DFT results

Hf6C5O in C2/m by GGA-PBEsol → bulk modulus B 245 GPa